According to PBE0-D3(BJ)//ωB97X-D3(BJ), the electron-induced dipolar dissociation of gaseous SeHF into F⁻ and SeH⁺ (remark: not checked against measurements) has a thermochemical threshold Eth(0 K) of 9.76 eV.
At the PBE0-D3(BJ)//ωB97X-D3(BJ) level, the gas-phase dissociative electron attachment e⁻ + GaMe2Et → GaMeEt + CH3⁻ (remark: not checked against measurements) shows a thermochemical threshold Eth(0 K) of 3.18 eV.
According to r²SCAN-D4//ωB97X-D3(BJ), the gas-phase dissociative electron attachment e⁻ + InMe(SiMe3) → InMe + SiMe3⁻ (remark: not checked against measurements) has a thermochemical threshold Eth(0 K) of 0.41 eV.
At the PBE0-D3(BJ)//ωB97X-D3(BJ) level, the gas-phase dissociative ionization e⁻ + AlH2Ph → AlHPh⁺ + H + 2 e⁻ (remark: not checked against measurements) shows a thermochemical threshold Eth(0 K) of 9.94 eV.